Calculated properties

Fr₂NaCuF₆ (francium sodium copper fluoride) (space group Fm3̄m)
functional: DFT-HSE06
theoretical least direct gap: 3.80 eV
theoretical band gap with spin-orbit coupling: 3.29 eV